Computed values

compound, functional, remark, result
gaseous IrI3, ωB97M(2)//PBE0-D3(BJ), a ground state's spin is unsure, singlet–triplet energy difference E(S) − E(T) -6.5 kJ mol⁻¹; energy of the quintet relative to the triplet 30.3 kJ/mol
gaseous MoO2, r2SCAN-D4//ωB97X-D3(BJ), "the singlet is spin-contaminated, so the true gap may be twice this", singlet energy relative to the triplet 21.7 kJ mol⁻¹